First-principles data

formula, space group, method, total magnetic moment per atom [μ_B/atom]
InSiSe3, "R-3, No. 148", r²SCAN+rVV10, 0.00
Cu2HfTe4, R-3m, r²SCAN+rVV10, 0.00
CsRh48Te8, "P4mm, No. 99", r²SCAN+rVV10, 0.00
Ce2Ac2O7, "Fd-3m, No. 227", r²SCAN+rVV10, 0.00